Simulation summary

Compound	Space group	Method	E_form [eV atom⁻¹]
Au2AgIn	I4/mmm	DFT-PBEsol	-0.14